DFT results

With r2SCAN, we obtain for a self-supporting film (orientation (001), thickness 1.14 nm) of tetragonal PTa (space group I4_1md) (non-symmetric slab, 8 layers of atoms, tantalum-terminated upper face decorated with ordered nitrogen adatoms at an areal density of 9 nm⁻²) a height of N above the film's highest atom of 1.03 Å and a shortest distance from adsorbed N to Ta of 1.96 Å.
Calculations on a self-supporting film (orientation (110), thickness 1.13 nm) of cubic CoSi2 (space group Fm-3m) (slab of 6 atomic layers, ordered N adlayer (5 atoms/nm²) on the top surface) with r2SCAN (remark: the adsorbed layer is unstable against desorbing as molecules) yield a height of N above the film's highest atom of 0.85 Å and a shortest distance from adsorbed N to Si of 1.66 Å.